Calculations on tetragonal Mg14FeVO16 (magnesium iron vanadium oxide) in P4/mmm with r2SCAN+U yield a Fe-site V_zz of 19.1 ×10²¹ V/m², a Fe-site field-gradient asymmetry parameter of 0.00, a V-site V_zz of -1.04 ×10²¹ V/m², a V-site field-gradient asymmetry parameter of 0.00, an absolute value of the nuclear quadrupole coupling constant of vanadium of 1.31 MHz and a highest NQR transition frequency for V of 0.280 MHz.
With r2SCAN+rVV10, we obtain for monoclinic YPu2I6 (yttrium plutonium iodide) in C2/m an Y-site V_zz of -2.02 ×10²¹ V/m² and an Y-site field-gradient asymmetry parameter of 0.42.
Calculations on rhombohedral BiAlO3 (bismuth aluminum oxide) in R-3 with r2SCAN+rVV10 yield a Bi-site V_zz of -55.8 ×10²¹ V/m², a Bi-site field-gradient asymmetry parameter of 0.00, an absolute value of the nuclear quadrupole coupling constant of bismuth of 570 MHz, a highest NQR transition frequency for Bi of 94.9 MHz, an Al-site V_zz of 0.41 ×10²¹ V/m² and an Al-site field-gradient asymmetry parameter of 0.00.
With r2SCAN, we obtain for tetragonal Sr2TeF2 in I4/mmm a Sr-site V_zz of 2.53 ×10²¹ V/m², a Sr-site field-gradient asymmetry parameter of 0.00, an absolute value of the nuclear quadrupole coupling constant of strontium of 18.7 MHz, a highest NQR transition frequency for Sr of 3.12 MHz, a Te-site V_zz of 2.64 ×10²¹ V/m² and a Te-site field-gradient asymmetry parameter of 0.00.